Computed values

The reaction [C7H6O]* + Ru(tmm)(CO)3 → [C7H6O]Ru(tmm)(CO)2* + CO (Ru(tmm)(CO)3 = tricarbonyl(trimethylenemethane)ruthenium) at a full inhibitor layer of benzaldehyde (bound by benzaldehyde → benzaldehyde*; 2.2 per nm²), less one molecule per cell, on bare TiN(100) (1.78 nm² cell, gas at 10 Pa) was studied in transition-state theory on rev-vdW-DF2//r2SCAN+rVV10 (remark: not checked against measurements; from a constrained structure, not a true saddle; the separated products may be too high; with estimated vibrations), where its log10 of the net rate per site in s⁻¹, ignoring competing reactions (150 °C) equals -11.1, its log10 of the net rate per site in s⁻¹, ignoring competing reactions (250 °C) equals -9.4 and its log10 of the net rate per site in s⁻¹, ignoring competing reactions (350 °C) equals -8.3.
The reaction HfCl4 → HfCl3* + Cl* at a full inhibitor layer of aniline (bound by aniline → C6H6N* + ½ H2; 2.4 per nm²) on clean Ta(110) (1.23 nm² supercell, gas pressure 10 Pa) was studied in transition-state theory on r2SCAN+rVV10 (remark: not checked against measurements; an unconfirmed saddle; the product can fall back, so it assumes a further step that takes 1 s; with estimated vibrations), where its log10 of the net rate per site in s⁻¹, ignoring competing reactions (150 °C) equals -2.4, its log10 of the net rate per site in s⁻¹, ignoring competing reactions (250 °C) equals -4.5 and its log10 of the net rate per site in s⁻¹, ignoring competing reactions (350 °C) equals -5.8.